According to r²SCAN+rVV10, a neutral Co interstitial in HgCoC4N4S4 [C2] (28-atom cell) (remark: doubtful: it relaxed to a cell whose proportions differ from the given one's by over 8%) has a net spin moment of the cell of 7 μB and a largest spin moment on one atom of 2.490 μB.
At the GGA-PBEsol level, Te substituting for S (next to 2 Cd and 2 Zn) in Cd3Zn3S2Se4 [Pm] (1 in 4) shows a substitution energy of 1.02 eV.
At the LDA level, a (11-20) slab of LaCuS<sub>2</sub> [P3m1] (8.1 Å film) shows an ionization energy of 4.17 eV.
At the r²SCAN level, a (11-20) slab of RhAl<sub>3</sub> [P6<sub>3</sub>/mmc] (4.3 Å film) (remark: doubtful) shows a density of states within about 0.2 eV of the Fermi level of 0.323 states/eV per atom.
According to r²SCAN+D3(BJ), HBiSe<sub>2</sub>O<sub>6</sub> [Cmc2<sub>1</sub>] (remark: doubtful: this method may have relaxed the cell to another structure than the given one) has a hole mass (harmonic mean over directions) of 1.935 m_e.
According to GAM, rock-salt HfC [Fm-3m] has a density of states within about 0.4 eV of the Fermi level of 0.149 states/eV per atom.
At the rev-vdW-DF2 level, Pt5PdTe9S3 [Cm] shows an energy of formation of -0.33 eV/atom.
According to MACE-MPA-0 (machine-learned potential), Lu<sub>2</sub>BiO<sub>2</sub> [I4/mmm] has a volume of 19.0 Å³/atom.